DFT results

When hexagonal Ru5Ni (P-6m2, No. 187) is calculated with HSE06 (remark: doubtful: it includes the strain energy of another functional's geometry), the ΔHf is 0.11 eV/atom.
When Ir2CoNiCu2Al6 (I4mm) is calculated with AM05, the ΔHf is -0.61 eV/atom.
When trigonal CaNi2AgZn2 (P-3m1, No. 164) is calculated with HSE06, the ΔHf is -0.10 eV/atom.
We ran HSE06 on LaCo2SnSi (I4mm) and found that its ΔHf is -0.36 eV/atom.
We ran PBEsol on tetragonal LaCo2BGe (I4mm, No. 107) and found that its ΔHf is -0.52 eV/atom.
We ran PBEsol on tetragonal CaMgPt2Al (I-4m2, No. 119) and found that its ΔHf is -0.85 eV/atom.
We ran PET-OMat-S (machine-learned potential) on orthorhombic CrCu5 (Cmmm, No. 65) and found that its ΔHf is 0.15 eV/atom.
When tetragonal Ca2FeO2F2 (I4/mmm, No. 139) is calculated with r2SCAN+rVV10, the ΔHf is -3.12 eV/atom.
We ran LDA on trigonal Cr7Al2 (P-3m1, No. 164) (remark: doubtful: it includes the strain energy of another functional's geometry) and found that its ΔHf is -0.02 eV/atom.
When trigonal HfNb2Te6 (P-31m, No. 162) is calculated with PET-OMat-S (machine-learned potential) (remark: doubtful: it includes the strain energy of another functional's geometry), the ΔHf is -0.54 eV/atom.
When trigonal SbGa2Al3As6 (P3m1, No. 156) is calculated with PET-OMat-S (machine-learned potential), the ΔHf is -0.26 eV/atom.
We ran PBEsol on orthorhombic MgZnPtO4 (Imma, No. 74) and found that its ΔHf is -1.51 eV/atom.
We ran PBEsol on tetragonal MgLaPd2Al (I-4m2, No. 119) and found that its ΔHf is -0.71 eV/atom.
When orthorhombic ordered In1.5Al0.5PN (Pmm2, No. 25) is calculated with PET-MAD-S 1.6 (machine-learned potential), the ΔHf is -0.29 eV/atom.
We ran MACE-MPA-0 (machine-learned potential) on RbK3In4Pb2Sn2 (I4mm) and found that its ΔHf is -0.22 eV/atom.
We ran r2SCAN+SOC on hexagonal BaGe2Sn3 (P6/mmm, No. 191) and found that its ΔHf is -0.08 eV/atom.